optB88-vdW gives ordered In0.75Ga0.25Te0.5Se0.5 (F222, no. 22) (+0.75% (010) biaxial strain) a computed bandgap energy of 0.00 eV. PBEsol gives NaNi4ScSi2 (P-6m2, no. 187) a computed bandgap energy of 0.00 eV. PBEsol predicts that ordered PtGe0.25Si0.75 (Pmn21, no. 31) (+3.6% (010) biaxial strain) has a computed bandgap energy of 0.00 eV. LDA (VWN) gives alpha-titanium(III) oxide a computed bandgap energy of 0.00 eV. Experiment gives it a band gap of 0.1 eV (α, approximate value). HSE06@PBE gives rock-salt barium oxide a computed bandgap energy of 3.51 eV. In experiments on it, the band gap is 4.0 eV (rocksalt). LDA gives C2N3Nb2W3 (Pm, no. 6) (+2% (010) biaxial strain) a computed bandgap energy of 0.00 eV. PBE+D3(BJ) gives ordered W0.25Mo0.75S2 (P-6m2, no. 187) (biaxially strained by +2% in the (0001) plane, cell otherwise fixed) a computed bandgap energy of 0.66 eV. r2SCAN predicts that Cu3Ni2 (C2/m, no. 12) (-3% (001) biaxial strain) has a computed bandgap energy of 0.00 eV. PBE0@PBE gives buetschliite (C2CaK2O6) a computed bandgap energy of 7.30 eV. mBJ predicts that ordered Sc0.5In0.5N (P4/mmm, no. 123) (under uniaxial strain of -0.5% in the [100] direction) has a computed bandgap energy of 1.57 eV. revTPSS predicts that Ag3Cu3Sn2 (Pmm2, no. 25) (-1.5% (001) biaxial strain) has a computed bandgap energy of 0.00 eV. HSE06@PBE gives rh-indium oxide (biaxially strained by -2.4% in the (0001) plane, cell otherwise fixed) a computed bandgap energy of 2.97 eV. In experiments on unstrained In2O3 (corundum (α), R-3c), the optical gap is 3.7 eV. PBE0 gives ordered Sc0.75Ga0.25N (P4/mmm, no. 123) (shear strain of +2.4% between the [100] and [001] directions) a computed bandgap energy of 1.92 eV. GW (G0W0 from PBE) predicts that HfO4Sn (Cmmm, no. 65) (constrained to the SnGeO4 lattice) has a computed bandgap energy of 4.83 eV. r2SCAN+rVV10 gives SrHfO3 (Cmcm) a computed bandgap energy of 4.58 eV. Experimentally, SrHfO3 (cubic perovskite, Pm-3m) has a band gap of 6.1 eV. LDA (VWN) gives ordered W0.5Mo0.5SeTe (P-6m2, no. 187) (-0.5% (0001) biaxial strain) a computed bandgap energy of 0.49 eV.